With DFT-LDA, we obtain for tin(IV) sulfide in Fd-3m a CBM effective mass of 0.43 m_0. With SevenNet-0 (machine-learned potential), we obtain for Hf1 Ir2 Nb1 O8 in C2/m an atomic volume of 11.8 Å3/atom.